Simulation summary

a free-standing (100) film of 6 cation layers cut from polar orthorhombic (Pca21) Hf0.5Zr0.5O2, polar axis c, Hf and Zr in alternate planes, 1×2 cell, bare, doped with 1 La for Hf and 1 F for O per 51 Å² cell, dopants in the middle layers | r²SCAN on r²SCAN+rVV10 geometries (remark: not checked against measurements; its sign can depend on which middle layer the dopants took) | change in vacuum level difference upon doping (initially higher-E_vac face minus initially lower-E_vac face): -0.35 eV
Ba-doped tetragonal (P42/nmc) Hf0.5Zr0.5O2 with Ba on 3.12% of cation sites and compensating vacancies on 1.56% of O sites, in-plane lattice fixed to the polar phase's (111) plane at +3% biaxial strain, most stable orientation of this phase, one Zr16Hf15BaO63 special quasirandom structure | LDA (remark: not checked against measurements; the tetragonal cell is distorted, and is tetragonal only on average) | median of the three pseudocubic lattice parameters: 5.120 Å
Pca2_1 Hf0.5Zr0.5O2(111) ferroelectric capacitor with Rh(111) electrodes under short-circuit boundary conditions, 6 cation planes thick, ordered alloy, fcc Rh strained to fit the film, abrupt single-domain model, polarization counted from cubic fluorite, with 1/2 O removed and 1/2 F added for each outermost cation at its top interface, polarized toward the top interface | r²SCAN+rVV10 (remark: not checked against measurements) | out-of-plane internal field E_int in the film (positive if parallel to the polarization): -0.2 MV/cm
In-Ga-Zn oxide (amorphous, 1:4:1 metal atomic ratio), O atom (bonded to 1 In and 2 Ga at 1.82 to 2.18 Å), undefected host, quenched structure no. 8 | LAK on r²SCAN geometries (remark: such values missed their lab check; a learned potential made the glass) | C_Q (e²qQ/h) of ¹⁷O: 4.88 MHz
In-Ga-Zn oxide (amorphous, 1:1:2 metal atomic ratio), Zn atom (bonded to 3 O and 1 H; to 4 O without the defect; 1.66 Å from the defect) at an O vacancy holding one H (charge -1; as H on metal; the missing O was bonded to 1 In, 1 Ga and 2 Zn; nearest metals In at 2.0 Å, Zn at 2.0 Å, Zn at 2.1 Å, Ga at 2.2 Å and Zn at 3.4 Å) | HSE06 on r²SCAN geometries (remark: such values missed their lab check; a learned potential made the glass; metals trap two of the electrons, and in HSE06 such forms are almost never as stable as charge +1) | C_Q (e²qQ/h) of ⁶⁷Zn: -20.7 MHz
one Ca atom on free-standing monolayer 1H-WSe2 with a vacancy of one W and three of its Se neighbours (cut from the upper face) | r²SCAN+rVV10 (remark: this method missed its lab check) | binding energy at the most stable site, relative to the free atom (positive = bound): 4.36 eV | ΔE_TS for atom permeation, referenced to the gas-phase atom: -3.38 eV | relative energy of the deepest site (zero: Ca atom in its bulk): -2.13 eV | relative energy of the pass-through transition state (zero: Ca atom in its bulk): -1.14 eV | energy relative to an adatom on the pristine sheet at its deepest site: -3.39 eV | energy difference between the penetration transition state and an adatom on the pristine sheet, positive if the transition state is higher: -2.41 eV
reaction Ni(Cp)* → Ni(cyclo[CCHCHCHCH])* + H* on Si-terminated NiSi2(111) precovered with 15.6 Ni per nm², A = 1.15 nm² | optB88-vdW//rev-vdW-DF2 (remark: this method puts whole depositions too far uphill) | surface reaction energy ΔE, each adsorbate in its own cell: 0.87 eV
bond-breaking step CH3OH* → CH3O* + H* on chlorine-precovered molybdenum (110), 5.3 Cl nm⁻², A = 1.12 nm² | harmonic transition-state theory on RPBE//rev-vdW-DF2 (remark: the layer rearranges into a higher form than its reference, and a lower one may exist) | log10 of the forward rate constant in s⁻¹ at 200 °C: 7.7 | log10 of the forward rate constant in s⁻¹ at 300 °C: 8.7 | log10 of the forward rate constant in s⁻¹ at 400 °C: 9.4 | log10 of the backward rate constant in site⁻¹ s⁻¹ at 300 °C and unit coverages: 1.0
Mo impurity in a Σ3 [1-10](112) symmetric tilt boundary of FCC Rh, substituted for Rh, areal solute concentration 2.83 atoms/nm² | LAK + Landauer transport (remark: the same calculation in r2SCAN missed its lab check on pure metals' clean boundaries; the solute hardly binds there; the solute's site lies off the boundary plane; may not be converged) | increase in resistance-area product over the clean boundary: 0.081 fΩ m² | RA: 0.429 fΩ m² | average reflection probability R: 50.0 % | Landauer conductance per unit area: 1.165 ×10¹⁵ S/m²
monoclinic (P21/c) Hf0.5Zr0.5O2 with Y on 3.12% of the cation sites and P on 3.12% of the cation sites, stress-free, one quasi-random Hf15Zr15YPO64 cell | r²SCAN (remark: not checked against measurements) | min(a_pc, b_pc, c_pc): 5.160 Å | median of the three pseudocubic lattice parameters: 5.180 Å | longest pseudocubic lattice parameter: 5.341 Å
a free-standing (100) film of 6 cation layers cut from polar orthorhombic (Pca21) ZrO2, polar axis c, 1×2 cell, bare, doped with 1 Nb for Zr and 1 N for O per 51 Å² cell, dopants in the middle layers | r²SCAN on r²SCAN+rVV10 geometries (remark: not checked against measurements; the doped film is only metastable) | solution energy of niobium for host + monoclinic NbON → Nb-doped host + monoclinic ZrO2: 0.486 eV per Nb | magnitude of the doping-induced change in the vacuum-level step: 0.08 eV
4H-silicon carbide, defect pair of Mg replacing Si and N replacing C (Mg_Si–N_C), 4H polytype, charge +1, spin 1, on the hexagonal site of C and the quasi-cubic site of Si, about Cs symmetry, nucleus: Si with 4 C at 1.87 to 1.90 Å, 1.87 Å from the atom with the most spin, mean of 2 alike | DD-PBE0 on HSE06 geometries (remark: the isotropic part lacks core polarization) | A_iso(²⁹Si): 10.4 MHz | anisotropic part b of the silicon-29 hyperfine interaction (where A∥ = a + 2b): -0.73 MHz
In-Ga-Zn oxide (amorphous, 2:3:1 metal atomic ratio), O atom (bonded to 3 In; 2.75 Å from the defect) at interstitial H (charge -1; as H on metal; nearest metals Zn at 1.7 Å, Zn at 2.0 Å, In at 2.4 Å, In at 2.8 Å and Ga at 3.6 Å) | LAK on r²SCAN geometries (remark: such values missed their lab check; a learned potential made the glass; usually not the lowest form at this charge; includes a lasting rearrangement of the glass) | C_Q (e²qQ/h) of ¹⁷O: 4.71 MHz
reaction Pt(CH3)3(Cp)* → Pt(CH3)2(Cp)* + CH3* on Si-terminated PtSi(011) (axes b < a < c) precovered with 2.5 H per nm², A = 1.58 nm² | harmonic transition-state theory on r²SCAN+rVV10//rev-vdW-DF2 (remark: the same calculation in rev-vdW-DF2 missed its lab check on clean surfaces' barriers; only an estimate, as no saddle converged; may be too fast, as any rise to the separated fragments isn't counted) | log10 of the forward rate constant in s⁻¹ at 200 °C: 7.7 | log10 of the forward rate constant in s⁻¹ at 300 °C: 8.6 | log10 of the forward rate constant in s⁻¹ at 400 °C: 9.3
a shorted capacitor of polar (Pca21) ZrO2 (001) between Ti-ended TiN(111) electrodes, 8 cation planes thick, rock-salt TiN strained to fit the film, abrupt single-domain model, polarization counted from cubic fluorite, with 1/2 O removed for each outermost cation at its top interface, polarized away from the top interface | r²SCAN+rVV10 (remark: not checked against measurements) | P_z(film center)/P_z(bulk): 92 %
fluorinated (110) surface of rutile GeO2 bearing 5.6 terminal and 5.6 bridging F atoms per nm², following uptake of 1.9 HF molecules per nm², removal of one surface atom as H2O(g), cell area 1.07 nm² | RPBE//r²SCAN+rVV10 (remark: not checked against measurements; an upper bound; sensitive to the slab's thickness) | ΔE_removal at the most favorable site found, with any ligands drawn from the surface: 2.41 eV
a Si dangling bond (backed by two Si and one O) with added SH near the interface of HfSiO4 on Si(001), 0.6 Å into the Si from interface 2, the lower (001) face of Si against HfSiO4 | r²SCAN (remark: one site in one model; this method missed its lab check) | S-H bond distance, charge state 0: 1.346 Å | harmonic S-H stretch wavenumber, charge state 0: 2629 cm⁻¹ | S-H stretching-mode wavenumber including anharmonicity, charge state 0: 2523 cm⁻¹ | S-D stretch frequency in the harmonic approximation, charge state 0: 1888 cm⁻¹ | anharmonically corrected S-D stretch wavenumber for charge state 0: 1833 cm⁻¹
the gas-phase ligand exchange NiCl2 + Ga(CH3)3 → Ni(CH3)Cl + Ga(CH3)2Cl | collision-limit rate theory on ωB97M-V//ωB97X-D3(BJ) (remark: not checked against measurements; no saddle was found, and the real rate may be far lower; the pair may be trapped as a complex) | common logarithm of an upper bound on the second-order rate coefficient in cm³ molecule⁻¹ s⁻¹ at 100 °C in the infinite-pressure limit: -9.7 | common logarithm of an upper bound on the second-order rate coefficient in cm³ molecule⁻¹ s⁻¹ at 200 °C in the infinite-pressure limit: -9.6 | common logarithm of an upper bound on the second-order rate coefficient in cm³ molecule⁻¹ s⁻¹ at 300 °C in the infinite-pressure limit: -9.5 | common logarithm of an upper bound on the second-order rate coefficient in cm³ molecule⁻¹ s⁻¹ at 400 °C in the infinite-pressure limit: -9.5
1T-hafnium disulfide, Mn in an interstitial position (Mn_i) | r²SCAN+rVV10 with HSE06 band edges (remark: a lower state may be missing; less sure for a partly filled d or f shell) | trap level E_t − E_v (2+/1+): 1.69 eV | trap depth E_c − E_t (2+/1+): 0.17 eV
initially bare HfN(100), after adsorbing 2.5 F per nm², 0.81 nm² cell | r²SCAN+rVV10 (remark: from a provisional projection) | bond-averaged F-Hf ICOHP for added F atoms with Hf coordination number 1: -6.87 eV | average F–Hf ICOBI of added F atoms coordinated to 1 Hf: 0.78
monoclinic hafnium oxide (space group P21/c, #14), defect pair of C replacing O and Zr replacing Hf (C_O–Zr_Hf), charge +1, spin 1/2, on the O site with 3 Hf at a mean 2.08 Å, about C1 symmetry, nucleus: Hf with 7 O at 2.04 to 2.24 Å, 3.14 Å from the atom with the most spin | DD-PBE0 on HSE06 geometries | spin density integrated over the atom's Voronoi cell: 0.010 electrons
Th on Ir sites at the Σ9 (221)[1-10] STGB in fcc Ir, boundary decorated with one Th atom per 0.45 nm², elongated along its normal at 0 K with the cross-section held fixed, bicrystal cell of 76 sites, smallest width 5.4 Å, interboundary distance 13 Å | r²SCAN (remark: not checked against measurements; the boundary with Th gave way in part first, so it may depend much on the loading steps) | relative change in theoretical tensile strength from the clean GB: -35.2 %
the reactant complex of the gas-phase protolysis Sc(MeCp)3 + HCOOH → Sc(HCOO)(MeCp)2 + MeCpH, singlet; MeCpH: 1-methylcyclopentadiene | ωB97X-D3(BJ) | ΔS(298 K, 1 bar) relative to separated reactants: -170.6 J/(mol K) | Hirshfeld charge of the first reactant fragment: -0.14 e
amorphous In-Zn oxide (In:Zn = 2:1), O atom (bonded to 3 In and 1 Zn; 3.72 Å from the defect) at interstitial H (charge +1; as a hydroxyl; nearest metals Zn at 2.4 Å, In at 2.5 Å, Zn at 2.5 Å, In at 2.9 Å and Zn at 3.1 Å) | HSE06 on r²SCAN geometries (remark: such values missed their lab check; a learned potential made the glass) | C_Q (e²qQ/h) of ¹⁷O: -1.98 MHz